Calculated properties

We ran r2SCAN+rVV10 on MgO(100) on top of BaMgF4(010), coincidence cell 2 and found that its work of separation is 0.403 J/m², its shortest distance across is 2.19 Å and its interface dipole is 0.169 eV. When Ti3ZrPb2Ca2O12 in P4 is calculated with G0W0@r2SCAN (with r2SCAN's spin-orbit coupling added), the theoretical least direct gap by G0W0 with spin-orbit coupling is 3.89 eV and the theoretical excess of the least direct gap over the band gap by G0W0 with spin-orbit coupling is 0.30 eV. When the rhombohedral Al2O3(01-12)/AlGaN2(010) [wurtzite (10-10)] heterointerface is calculated with r2SCAN+rVV10 with HSE06 band edges, the valence offset (film less substrate) is -1.56 eV and the conduction offset (film less substrate) is 2.25 eV. We ran DFT (r2SCAN) on full-Heusler InHfPd2 and found that its shear modulus is 38 GPa and its Young's modulus is 107 GPa. When SnInPt4 in Cm is calculated with DFT (r2SCAN), the formation energy is -0.43 eV/atom. We ran r2SCAN+rVV10 with HSE06 band edges on Pm-3m RuAl(100) on Fm-3m NaBr(100) (remark: this method failed a lab check: a barrier's change between two metals on one substrate) and found that its electron barrier is 1.35 eV and its hole barrier is 3.99 eV. We ran r2SCAN+rVV10 on YAlO3(110) on top of rhombohedral LaAlO3(0001), coincidence cell 3 and found that its work of separation is 3.98 J/m², its shortest distance across is 1.88 Å and its interface dipole is 0.464 eV. When CaS(100) on top of BaZnOS(010) is calculated with r2SCAN+rVV10, the work of separation is 0.526 J/m², the shortest distance across is 2.84 Å and the interface dipole is -0.543 eV. We ran DFT (r2SCAN) on Hf3P in Cmcm and found that its magnetic moment is 0.00 μB/atom. When β-Al0.25Ga1.75O3/β-Al1.5In0.5O3 on β-Al0.75Ga1.25O3(−201) is calculated with a dielectric-dependent hybrid + SOC, the electron barrier from the first layer into the second is 0.706 eV, the theoretical first layer's gap is 5.42 eV and the theoretical second layer's gap is 6.09 eV. When P63/mmc RhTe(10-11) on P63mc AlN(10-10) is calculated with r2SCAN+rVV10, the shortest distance across is 2.20 Å and the interface dipole is 0.571 eV. When CdPbSrO4 in Pmc2_1 is calculated with hybrid DFT (HSE06), the theoretical least direct gap is 1.90 eV. We ran r2SCAN+rVV10 with HSE06 band edges on the MgTiO3(0001)/TeO3(0001) heterointerface and found that its valence offset (film less substrate) is -0.700 eV and its conduction offset (film less substrate) is 1.42 eV. When monolayer GaTe on RhTe2 is calculated with r2SCAN+rVV10, the unrelaxed work of separation is 0.285 J/m², the spacing is 3.47 Å, the work function of the contact is 5.19 eV and the change of vacuum level on adding the sheet is -0.658 eV. When the interface between Er and AlSb(110) is calculated with r2SCAN with HSE06 band edges (remark: this method failed a lab check: a barrier's change between two contacts on one III–V crystal; this method failed a lab check: a barrier's change between two nitrides or other such compounds on Si or Ge; 4f levels left out), the electron barrier is 0.707 eV and the hole barrier is 0.864 eV. When Mg(0001) on top of YGe(001) is calculated with r2SCAN+rVV10, the work of separation is 1.35 J/m², the shortest distance across is 2.72 Å and the contact potential is 0.607 eV. We ran DFT (r2SCAN) on the (10-11) surface plane of β-tridymite SiO2 (remark: may be polar) and found that its surface energy is 1.25 J/m2. Measurements on SiO2 (quartz, P3121) find a surface energy of 0.5 J/m² (single crystal, (10-11) face). When In(101) on top of ZnSe(110) is calculated with r2SCAN+rVV10 (remark: this method failed a lab check: work of separation), the work of separation is 0.444 J/m². We ran HSE06 + SOC on the InxGa1−xAs (x = 0.4375)/InxAl1−xAs (x = 0.3125) heterojunction (substrate: In0.375Al0.625As(001)) and found that its electron barrier from the first layer into the second is 0.768 eV, its hole barrier from the first layer into the second is 0.347 eV, its theoretical first layer's gap is 0.719 eV and its theoretical second layer's gap is 1.83 eV. We ran r2SCAN+rVV10 on Immm Li2PdO2(001) on P-4m2 InGaAs2(001) [zincblende (100)] and found that its work of separation is 0.718 J/m², its shortest distance across is 1.97 Å and its interface dipole is -1.28 eV. When the NaH(100)/Ca3BiN(110) heterointerface, coincidence cell 2 is calculated with r2SCAN+rVV10 with HSE06 band edges, the valence offset (film less substrate) is -3.43 eV and the conduction offset (film less substrate) is 0.758 eV. When the SiS2(100)/hexagonal MoS2(0001) heterointerface is calculated with r2SCAN+rVV10 with HSE06 band edges, the valence offset (film less substrate) is -1.26 eV and the conduction offset (film less substrate) is 1.17 eV. When CoPt(001) on top of Ca2AsI(10-11) is calculated with r2SCAN+rVV10, the shortest distance across is 2.46 Å and the interface dipole is 2.20 eV. We ran DFT (r2SCAN) on SnTiBa2O6 in Amm2 and found that its density is 6.55 g/cm³, its energy above competing phases is 0 meV/atom and its cohesive energy is 5.84 eV/atom. When Ti2Ni8IrPtAl4 in Cmm2 is calculated with DFT (r2SCAN), the density is 8.87 g/cm³, the energy above competing phases is 114 meV/atom, the cohesive energy is 5.17 eV/atom and the states at Fermi level is 0.68 per eV per atom. We ran r2SCAN with HSE06 band edges on the interface between α-FeSi2 and BeTe(001) (remark: this method failed a lab check: a barrier's change between two contacts on one III–V crystal; this method failed a lab check: a barrier's change between two nitrides or other such compounds on Si or Ge) and found that its electron barrier is 1.78 eV and its hole barrier is 0.629 eV. When the cubic CuI(111)B/Ag2BaSnS4(100) heterointerface, coincidence cell 2 is calculated with r2SCAN+rVV10 with HSE06 band edges, the valence offset (film less substrate) is 0.270 eV and the conduction offset (film less substrate) is 1.50 eV. When the MgPSe3(0001)/MoSe2(0001) heterointerface is calculated with r2SCAN+rVV10 with HSE06 band edges, the valence offset (film less substrate) is -1.36 eV and the conduction offset (film less substrate) is 0.245 eV. When Pt3Hf on a-HfO2 is calculated with r2SCAN with HSE06 band edges (remark: a learned potential made the glass; doubtful), the hole barrier is 3.36 eV. We ran r2SCAN+rVV10 on Th6HgTe5 in P4/mmm (partner: MgO(001), face: (0 0 1)) and found that its work of adhesion to MgO(001) by r2SCAN+rVV10 is 0.25 J/m² and its wetting ratio with MgO(001) by r2SCAN+rVV10 is 0.12. When Be2RuNi2Zr in Cmmm is calculated with DFT (r2SCAN), the density is 7.55 g/cm³, the energy above competing phases is 106 meV/atom, the cohesive energy is 5.26 eV/atom and the states at Fermi level is 0.39 per eV per atom. When NiSb2(110) deposited on CuAlTe2(110) is calculated with r2SCAN+rVV10 with HSE06 band edges (remark: this method failed a lab check: a barrier's change between two metals on one substrate), the electron barrier is 1.38 eV and the hole barrier is 0.734 eV.